{"compound": "La2FeNiO6", "space_group": "R-3", "method": "PET-OMat-S (machine-learned potential)", "bulk modulus K [GPa]": 147}
{"compound": "LaAgIn5", "space_group": "P4/mmm", "method": "SevenNet-l3i5 (machine-learned potential)", "bulk modulus K [GPa]": 51}
{"compound": "IrSiS", "space_group": "P21/c", "method": "PET-MAD-S 1.6 (machine-learned potential)", "bulk modulus K [GPa]": 150}
{"compound": "ordered ZnGe0.5Si0.5Sb0.5P1.5", "space_group": "P1", "method": "PET-MAD-S 1.6 (machine-learned potential)", "bulk modulus K [GPa]": 71}
{"compound": "Zr4AgCu", "space_group": "P4/mmm", "method": "PBEsol", "bulk modulus K [GPa]": 115}
{"compound": "AgCu2Al", "space_group": "P4/mmm", "method": "r²SCAN", "bulk modulus K [GPa]": 134}
{"compound": "LaPt2Zn3", "space_group": "P6/mmm", "method": "PET-MAD-S 1.6 (machine-learned potential)", "bulk modulus K [GPa]": 118}
{"compound": "LaNiSb", "space_group": "F-43m", "method": "PBEsol", "bulk modulus K [GPa]": 89}
{"compound": "La3AsO6", "space_group": "R-3", "method": "PBEsol", "bulk modulus K [GPa]": 123}
{"compound": "Ca2In4SO7", "space_group": "R3m", "method": "SevenNet-0+D3(BJ) (machine-learned potential)", "bulk modulus K [GPa]": 99}
{"compound": "CsK2F3", "space_group": "P-3m1", "method": "PBEsol", "bulk modulus K [GPa]": 30}
{"compound": "Y2LuAlO6", "space_group": "R-3", "method": "SevenNet-l3i5+D3(BJ) (machine-learned potential)", "bulk modulus K [GPa]": 142}
{"compound": "RuZr", "space_group": "R-3m", "method": "r²SCAN", "bulk modulus K [GPa]": 193}
{"compound": "Al2PbBr6", "space_group": "R3", "method": "rVV10", "bulk modulus K [GPa]": 12}
{"compound": "Cd6S5Se", "space_group": "Pmm2", "method": "PBEsol", "bulk modulus K [GPa]": 60}
{"compound": "MgCuIn", "space_group": "F-43m", "method": "LDA", "bulk modulus K [GPa]": 71}